Compound, System, Functional, Remark, Average absolute nuclear quadrupole coupling constant C_Q of ⁶⁷Zn across all sites [MHz], Mean absolute ⁶⁷Zn quadrupolar coupling constant C_Q over the 3 sites coordinated by 3 O atoms [MHz], Mean absolute ⁶⁷Zn quadrupolar coupling constant C_Q over the 19 sites coordinated by 4 O atoms [MHz]
low-density amorphous InGaZnO₄ (5.24 g/cm³), "24 Zn atoms, defect-free, melt-quenched sample 1", LAK on r2SCAN geometries, such values missed their lab check; a learned potential made the glass, 26.6, 50.5, 23.5